Crystal & Case & Theory & Remark & Result \\
\hline
bare W(110) & one impact of a neutral 25 eV Cl atom, incident along the normal, on a line that passes 0.87 Å from W at the top and 0.84 Å from W 2.1 Å below the top, slab at 0 K, depths below the host's highest atom, negative above it & r²SCAN molecular dynamics & one trajectory, not a mean & slab kinetic energy at 110.6 fs 3.36 eV; slab kinetic energy at 278.6 fs 3.85 eV \\
monoclinic Hf$_{0.5}$Zr$_{0.5}$O$_2$, space group P21/c, doped with magnesium (3.12% of cation sites) and containing 1.56% compensating oxygen vacancies & epitaxial constraint: polar phase (111), biaxial strain +1%, orientation of lowest energy for this phase, 1 SQS, Zr$_{16}$Hf$_{15}$MgO$_{63}$ & r²SCAN+rVV10 & not checked against measurements & min(a$_{pc}$, b$_{pc}$, c$_{pc}$) 4.940 Å; b$_{pc}$ (a$_{pc}$ ≤ b$_{pc}$ ≤ c$_{pc}$) 5.082 Å; longest pseudocubic lattice constant 5.295 Å \\
gas-phase dissociative ionization e⁻ + ZrCp(NMe2)3 → Zr(NMe2)3⁺ + Cp + 2 e⁻ & - & r²SCAN-D4//ωB97X-D3(BJ) & not checked against measurements & thermodynamic energy threshold E$_{thr}$ at 0 K 9.02 eV \\
reaction tmeda* → CH3N(CH2)CH2CH2N(CH3)CH3* + H* on Co/Si-terminated CoSi(100) & tmeda: tetramethylethylenediamine & harmonic transition-state theory on RPBE//rev-vdW-DF2 & - & 200 °C forward rate constant, log10(k/s⁻¹) 4.9; 300 °C forward rate constant, log10(k/s⁻¹) 6.3; 400 °C forward rate constant, log10(k/s⁻¹) 7.3; log10 k$_b$ (s⁻¹ per site, unit coverages) at 300 °C 8.2; log10 of the probability of reaction per surface impingement from the gas at 300 °C -13.2 \\
nitrogen-on-oxygen substitutional defect in InGaZnO$_4$ (amorphous, low density, 4.75 g/cm³) & O site originally coordinated by two Ga at 1.83 and 1.85 Å and one Zn at 1.90 Å & DD-PBE0 & a learned potential made the glass; not checked against measurements, and a related check on crystals missed; a single hole may be bound too weakly; one site in one model; includes a lasting rearrangement of the glass & charge-state transition level (1+/0) under the CBM 2.16 eV; charge-state transition level (1+/0) referenced to the VBM 1.98 eV \\
(101) surface of α-cristobalite SiO$_2$ with Si-CH$_3$ groups at a coverage of 4.9 nm⁻² & O atom (in O2; bonded to O, and to C of the surface) of reacted O2 (turned into CH3O2 (with CH3 from the slab, on Si)), surface coverage 0.61 nm⁻² & HSE06 ΔSCF on r²SCAN+rVV10 geometries & its lab check passed, but had no case like this; other products may be lower; less sure, as electrons probably drifted into a level that the hole pulls down & O 1s BE (vs. E$_{vac}$ of the adsorbate-free surface, one-point calibration to experiment) 538.93 eV; ΔBE(O 1s) vs. the substrate peak 2.19 eV \\
polar o-HfO$_2$ with 3.12% of the cations replaced by Ni and 1.56% of the O sites left vacant as compensation & stress-free, one Hf$_{31}$NiO$_{63}$ SQS, most favourable unconstrained ferroelectric reversal path identified in a cell of 32 f.u. & DFT (r2SCAN) & not checked against measurements & switching barrier E$_b$ 62.0 meV per formula unit \\
reaction TiI4* + SiI3* → TiI3* + SiI4* on Si-terminated TiSi(210) (axes b < c < a) & - & harmonic transition-state theory on optB88-vdW//rev-vdW-DF2 & the same calculation in rev-vdW-DF2 missed its lab check on barriers; an adsorbate has partly split; close to its periodic image, so may depend on the cell's size; a lower path, on which other bonds change too, may exist; a much lower path may exist & log10 of the forward reaction rate per site in s⁻¹ at unit coverages and 200 °C -13.5; log10 of the forward reaction rate per site in s⁻¹ at unit coverages and 300 °C -9.1; log10 of the forward reaction rate per site in s⁻¹ at unit coverages and 400 °C -5.9; log10 k$_b$ (s⁻¹ per site, unit coverages) at 300 °C -8.2 \\
C diffusion along the coincidence interface of Rh(111) with N-terminated TiN(111) & matched at 16:13 surface cells, rotated by 13.9°, TiN strained by -0.4% and -0.4% & RPBE & the same calculation in r2SCAN missed its lab check; an idealized interface & relative stability of substitutional C (energy above the lowest-energy C state there) 0.00 eV; relative energy of interstitial C, referenced to the most stable C state there 0.02 eV \\
decomposition of chemisorbed or physisorbed AlCl3 to surface-bound AlCl2 and Cl on Al/Ir-terminated IrAl(110) & - & optB88-vdW//rev-vdW-DF2 & the same calculation in rev-vdW-DF2 missed its lab check; the saddle is mainly another motion than the bond's breaking & forward barrier E$_a$,fwd, referenced to the adsorbed reactant 0.32 eV; transition-state energy relative to the gas-phase reactant -1.75 eV \\
α-PbO$_2$-structured TiO$_2$ with 2 Al replacing Ti and 1 vacant O site for every 16 formula units & single SQS, relaxed to zero stress & DFT (PBEsol) & the same calculation in r2SCAN+rVV10 missed its lab check; these methods wrongly put other TiO2 phases below rutile; the α-PbO2-type cell's phonons weren't tested & total energy with respect to the rutile phase 25.6 meV per formula unit \\
Al(C$_2$H$_5$)$_3$* → Al(C$_2$H$_5$)$_2$* + C$_2$H$_5$* on I-precovered, Al-terminated Al$_3$Ti(110) (6.4 I/nm²) & slab area 1.4 × 10⁻¹⁴ cm² per cell & rev-vdW-DF2 & the barrier may be too high, as the path starts above the reactants' lowest state & d$_{TS}$(Al-C), breaking bond 2.51 Å; imaginary frequency of the transition state (magnitude, rigid slab) 22 cm-1; Q$_{ads}$^TS (Bader, net) -0.49 e; ZPE(TS) − ZPE(reactant state) 0.04 eV \\
substitutional N on the O site in amorphous Ga-Zn-O (Ga:Zn = 5:1) & in place of an O atom that had three Ga nearest neighbors at 1.83, 1.84 and 1.92 Å & hybrid DFT (HSE06) & a learned potential made the glass; not checked against measurements, and a related check on crystals missed; one site in one model & charge-state transition level (1+/1-) referenced to the VBM 1.37 eV \\
F on O's site in amorphous In-Ga-Zn oxide (In:Ga:Zn = 2:1:2) & mean over sites, Fermi level at the conduction band minimum, against ½F2 and ½O2 & hybrid DFT (HSE06) & a learned potential made the glass; not checked against measurements; some sites trap no further electrons & defect formation energy, q = +1 -0.97 eV \\
ligand exchange reaction [TiO(H$_2$O)$_5$]²⁺ + C$_2$H$_4$O$_2$ → [TiO(C$_2$H$_4$O$_2$)(H$_2$O)$_4$]²⁺ + H$_2$O in water & ligand, in any protonation state: acetate & PBE0-D3(BJ)/SMD//B3LYP-D4 with no outer waters & not checked against measurements, and ωB97M-V/SMD's mean absolute error on binding constants is 8.1 log units & decadic logarithm of K$_{eq}$ at 25 °C -2.7 \\
hydrogenated amorphous carbon (a-C:H) with 36% H (modelled as C96H54) & one NH3 molecule, at one cell's lowest site, centred 2.6 Å from the nearest atom of the undisturbed glass, closest contact H to H 2.43 Å, at rest & r²SCAN+rVV10 & the glass is a bond-switching model; for the intact gas, which may also react with the glass & QTAIM charge of the molecule 0.00 e; max. bond length (molecule) 1.023 Å; greatest distance moved by any atom of the glass 0.02 Å; strain energy stored in the glass 0.00 eV \\